Calculated properties

We ran RPBE//rev-vdW-DF2 on HCHO* dissociation to CH2* and O* on the Mo(110) surface at a Cp precoverage of 2.3 nm⁻² (1.75 nm² cell) (remark: the clean surface's cell may differ in width) and found that its transition-state energy relative to that on the clean surface, both referenced to the gas phase is 0.32 eV. When the reaction CH3OH* → CH3* + OH* on Ir(211) precovered with 1.6 hfac per nm² (1.82 nm² cell, hfac: hexafluoroacetylacetonate) is calculated with r²SCAN+rVV10//rev-vdW-DF2 (remark: the same calculation in rev-vdW-DF2 missed its lab check on clean surfaces' barriers; the clean surface's cell may differ in width), the transition-state energy relative to that on the clean surface, both referenced to the gas phase is -0.50 eV. We ran RPBE//rev-vdW-DF2 on the reaction Ru(Me-amd)2(CO)2* → Ru(Me-amd)2(CO)* + CO* on Ru(0001) precovered with 13.2 Al per nm² (1.59 nm² cell, Me-amd: N,N'-dimethylacetamidinate) (remark: the surface itself rearranges; the search may have missed a lower arrangement of the layer; the clean surface was searched harder than the layer; it binds differently on the clean surface) and found that its transition-state energy relative to that on the clean surface, both referenced to the gas phase is 3.45 eV. We ran rev-vdW-DF2 on H2O2(ad) → 2 OH(ad) on Rh(111) (CO precoverage: 9.9 nm⁻²) (1.01 nm² cell) (remark: this method missed its lab check on clean surfaces' barriers; the clean surface's value is doubtful) and found that its transition-state energy relative to that on the clean surface, both referenced to the gas phase is 0.06 eV.